DFT results

1. chalcopyrite CuFeSe2: r2SCANh band gap by r2SCANh 1.24 eV, excess of the least direct gap over the band gap by r2SCANh 0.11 eV